When the Th-Cu-Sn compound Th<sub>3</sub>Cu<sub>4</sub>Sn<sub>2</sub> (space group P-3m1) is calculated with r²SCAN, the magnetic moment is 0.00 μ_B/atom.